DFT results

DFT-r2SCAN run on Rb2CaZnF6 (Fm-3m) finished: EFG Vzz (Rb) = 0.00 ×10²¹ V/m², EFG Vzz (Ca) = 0.00 ×10²¹ V/m², EFG Vzz (Zn) = 0.00 ×10²¹ V/m², EFG Vzz (F) = 5.12 ×10²¹ V/m², electric field gradient asymmetry η at the fluorine nucleus = 0.00
DFT-r2SCAN run on Sc5Co2IrIn2 (P4/mbm) finished: EFG Vzz (Co) = 5.20 ×10²¹ V/m², electric field gradient asymmetry η at the cobalt nucleus = 0.90, magnitude of e²qQ/h at the Co site = 52.8 MHz, highest ν_NQR(Co) = 10.3 MHz, EFG Vzz (In) = -6.78 ×10²¹ V/m², electric field gradient asymmetry η at the indium nucleus = 0.45
r2SCAN+U run on Sr4NbVO8 (Cmmm) finished: hydrostatic pressure coefficient of the energy gap = -16.8 meV/GPa, calculated dE_g/d ln V = 2.23 eV, calculated volume deformation potential of the minimum direct band gap = 1.47 eV, logarithmic derivative of the magnetic moment with respect to volume = 0.33, bulk modulus −V(∂P/∂V) = 133 GPa
DFT-r2SCAN run on Ti3Ru4Si (R-3m) finished: Bader volume averaged over Ti sites = 8.8 Å^3, Bader volume averaged over Ru sites = 18.0 Å^3, Bader volume averaged over Si sites = 12.5 Å^3
DFT-HSE06 run on Rb7DyFe6O2(PO4)8 (P-1) (remark: 4f levels left out) finished: calculated minimum direct energy gap = 3.77 eV
r2SCAN+U shifted to the HSE06 gap run on MnVO(PO4) (P-1) finished: 589 nm refractive index along an indicatrix axis inclined at 20° to b = 1.82, n(589 nm) at 37° from c = 1.89, refractive index at 589 nm nearly normal to the bc plane = 1.94
DFT-r2SCAN run on Pt5Zn2Si (Pbam) finished: number of electrons in occupied 5d states per Pt atom = 9.2, DOS-weighted average of E − EF over occupied Pt 5d states = -3.65 eV, number of electrons in occupied 3d states per Zn atom = 10, DOS-weighted average of E − EF over occupied Zn 3d states = -7.43 eV, number of electrons in occupied 3p states per Si atom = 2.9, DOS-weighted average of E − EF over occupied Si 3p states = -5.38 eV
DFT-r2SCAN run on UWC2 (Pnma) finished: Bader volume averaged over U sites = 16.0 Å^3, Bader volume averaged over W sites = 13.0 Å^3, Bader volume averaged over C sites = 10.9 Å^3
DFT-r2SCAN run on Ti2WPd (P4/mmm) finished: 3d-projected local density of states at the Fermi level per eV per titanium atom = 0.62, 5d-projected local density of states at the Fermi level per eV per tungsten atom = 0.55, 4d-projected local density of states at the Fermi level per eV per palladium atom = 0.23
DFT-r2SCAN run on Ba3Mg3Al8 (Immm) finished: mean atomic volume = 25 Å³/atom
DFT-HSE06 run on Ac2PH2Br (P-3m1) finished: calculated minimum direct energy gap = 2.28 eV, calculated band-gap energy (incl. SOC) = 2.27 eV, calculated smallest direct gap including spin–orbit coupling (SOC) = 2.27 eV
DFT-r2SCAN run on AgAlP2S6 (Fdd2) finished: average partial charge on silver by Bader partitioning = 0.53 e, average partial charge on aluminum by Bader partitioning = 2.35 e, average partial charge on phosphorus by Bader partitioning = 1.30 e, average partial charge on sulfur by Bader partitioning = -0.91 e
r2SCAN+U run on MgTi3V5O16 (P1) finished: conduction-band effective mass = 5.20 m₀
r2SCAN with spin–orbit coupling run on Sr4N2AtBr (R-3m) finished: VB spin splitting = 0.00 meV, valence-band spin-splitting coefficient α = 0.00 eV Å, conduction-band spin splitting Δc = 0.00 meV, conduction-band spin-splitting constant α = 0.00 eV Å
DFT-r2SCAN run on Ca9In4H (I4/m) finished: heat of formation = -0.5 eV atom⁻¹
DFT-r2SCAN run on WNi4Pt3 (C2/m) finished: heat of formation = -0.1 eV atom⁻¹
DFT-r2SCAN run on Rh2IrZn8 (Immm) finished: ratio of absorption cross-section to particle volume for a small sphere suspended in water at wavelengths of 400 to 700 nm = 19 μm²/μm³, ratio of absorption cross-section to particle volume for a small sphere suspended in water at wavelengths of 700 to 1350 nm = 5.4 μm²/μm³
DFT-HSE06 run on YSc5Sb6 (C2/m) finished: calculated band-gap energy = 0.0 eV
DFT-r2SCAN run on NbVMo4 (P4/mmm) finished: 4d-projected local density of states at the Fermi level per eV per niobium atom = 0.38, 3d-projected local density of states at the Fermi level per eV per vanadium atom = 0.56, 4d-projected local density of states at the Fermi level per eV per molybdenum atom = 0.33
DFT-r2SCAN run on Sr3Au4Al4 (Immm) finished: 4d-projected local density of states at the Fermi level per eV per strontium atom = 0.48, 5d-projected local density of states at the Fermi level per eV per gold atom = 0.059, 3p-projected local density of states at the Fermi level per eV per aluminum atom = 0.36
r2SCAN+rVV10 run on La10Ga5Cl4 (I4/mcm) finished: elastic stiffness C11 = 87.7 GPa, elastic stiffness C12 = 28.9 GPa, elastic stiffness C13 = 30.3 GPa, elastic stiffness C33 = 79.0 GPa, elastic stiffness C44 = 13.6 GPa, elastic stiffness C66 = 31.0 GPa
r2SCAN+rVV10 run on La3IrS2 (I4/mmm) finished: nearest-neighbour La–Ir distance = 2.78 Å, nearest-neighbour La–S distance = 2.98 Å
r2SCAN+rVV10 run on YTeS (Immm) finished: plasma frequency ωp = 4.36 eV, rms Fermi velocity ⟨v_F²⟩^(1/2) = 12.1 ×10⁵ m/s, ρ0 × λ = 36.8 ×10⁻¹⁶ Ω m², ωp,min = 0.22 eV, max. plasma freq. = 7.25 eV, figure of merit ρλ along the optimal transport axis = 15.2 ×10⁻¹⁶ Ω m²
DFT-r2SCAN run on TiCuAl2 (P4/mmm) finished: plasma frequency ωp = 4.62 eV, rms Fermi velocity ⟨v_F²⟩^(1/2) = 5.24 ×10⁵ m/s, ρ0 × λ = 13.2 ×10⁻¹⁶ Ω m², ωp,min = 4.30 eV, max. plasma freq. = 5.19 eV, figure of merit ρλ along the optimal transport axis = 10.0 ×10⁻¹⁶ Ω m²
DFT-r2SCAN run on Ac6TcO12 (R-3) finished: unsigned on-site spin magnetic moment (Tc, w/ SOC) = 0.57 μ_B, net spin moment with SOC = 0.99 μB per formula unit
DFT-HSE06 run on YScTe2 (Imm2) finished: maximum magnitude of the atomic-sphere moment μ(Sc) = 0.55 μ_B, maximum magnitude of the atomic-sphere moment μ(Y) = 0.31 μ_B
DFT-r2SCAN run on SrPd5Sb2 (Immm) finished: density of states at the Fermi level = 0.53 per eV per atom
DFT-r2SCAN run on U2TiS5 (Pnma) finished: EFG Vzz (Ti) = 3.00 ×10²¹ V/m², electric field gradient asymmetry η at the titanium nucleus = 0.60, magnitude of e²qQ/h at the Ti site = 17.9 MHz, highest ν_NQR(Ti) = 3.70 MHz
r2SCAN+U run on TmFe2O4 (C2/m) finished: Bader volume averaged over Tm sites = 12.3 Å^3, Bader volume averaged over Fe sites = 9.7 Å^3, Bader volume averaged over O sites = 13.6 Å^3
DFT-r2SCAN run on Li8GeO6 (P63cm) finished: K0 = 81 GPa
DFT-r2SCAN run on BeCN2 (I-42d) finished: nearest-neighbour C–N distance = 1.22 Å, nearest-neighbour Be–N distance = 1.72 Å
r2SCAN+rVV10 run on La5Te5S (C2/m) finished: width of the hyperbolic frequency range = 0.00 eV, mean imaginary part of the interband dielectric function from 800 to 2500 nm = 7.1